Task: estimate the BEEF-vdW result for AgZn5Ga4 (R-3m) (remark: doubtful).
Answer: density of states within about 0.4 eV of the Fermi level 0.277 states/eV per atom

Task: estimate the DFT-PBEsol result for a neutral hafnium vacancy (site 2 of 2) in CaHf$_4$S$_8$ (R$\bar{3}$m) (26-atom supercell).
Answer: density of states within about 0.4 eV of the Fermi level 0.346 states/eV per atom